First-principles data

Ti2Ni-type Hf2Co by r²SCAN -> electrons per atom (filled shells, Hf 5d) 3.1, band centre from the Fermi level (filled shells, Hf 5d) -2.15 eV, electrons per atom (filled shells, Co 3d) 7.9, band centre from the Fermi level (filled shells, Co 3d) -1.80 eV
Yb3Ni6Si2 (Im-3m) by r²SCAN -> electrons per atom (filled shells, Yb 5d) 2.2, band centre from the Fermi level (filled shells, Yb 5d) -3.07 eV, electrons per atom (filled shells, Yb 4f) 13.6, band centre from the Fermi level (filled shells, Yb 4f) -0.75 eV, electrons per atom (filled shells, Ni 3d) 8.9, band centre from the Fermi level (filled shells, Ni 3d) -2.01 eV
RuPd3In4 (P4/mmm) by r²SCAN -> reflectance (450 nm) 39 %, reflectance (550 nm) 43 %, reflectance (633 nm) 58 %, reflectance (650 nm) 59 %
Ti4PN2S (P-6m2) by r²SCAN -> states at the Fermi level 0.40 per eV per atom